First-principles data

## NbInS2 (P-6m2)
DFT-r2SCAN results
wavelength (dip in reflectance): 680 nm
reflectance (dip in reflectance): 29 %

## CuIr4Y5 (P4/mmm)
DFT-r2SCAN results
net magnetic moment: 0.0 μB per atom